ordered Sn₀.₄Ge₀.₆Se₀.₂Te₀.₈ (R3m) by r²SCAN => hole mass (harmonic mean over directions) 0.417 m_e
Cs₂TeO₂F₄ (C2/m) by r²SCAN (remark: doubtful) => hole mass (harmonic mean over directions) 3.705 m_e
ordered Ba₀.₅Sr₀.₅Se₀.₇₅Te₀.₂₅ (I4/mmm) by PBEsol => hole mass (harmonic mean over directions) 0.374 m_e, shear modulus (Hill average) 23.47 GPa, Young's modulus (Hill average) 58.80 GPa, elastic constant C11 92.38 GPa, elastic constant C12 11.60 GPa, elastic constant C13 12.66 GPa
Ge₂ZrF₈ (C2/m), 2D form, 3-layer-thick film by rVV10 => hole mass (harmonic mean over directions) 1.674 m_e
Ag2MnSiS4 (I-42m) by PBEsol => hole mass (harmonic mean over directions) 1.139 m_e, shear modulus (Hill average) 17.65 GPa, Young's modulus (Hill average) 48.89 GPa, elastic constant C11 84.76 GPa, elastic constant C12 63.23 GPa, elastic constant C13 62.15 GPa
Ta2WMoO11 (R3m) by HLE17 (remark: doubtful) => hole mass (harmonic mean over directions) 2.679 m_e
Ta₂Ir₂AlSb (I4̄2d) by r²SCAN+D3(BJ)-ATM => hole mass (harmonic mean over directions) 0.536 m_e
PdSe₆I₂ (P1̄), 2D form, 3-layer-thick film by r²SCAN+D3(BJ)-ATM (remark: doubtful) => hole mass (harmonic mean over directions) 1.187 m_e